Cs3TlO3 (C2/m); r²SCAN+rVV10 shifted to the HSE06 gap; principal refractive index at 589 nm (38° from a) 1.92; refractive index n along [010] at λ = 589 nm 2.03; refractive index at 589 nm at 50° to the c axis 2.04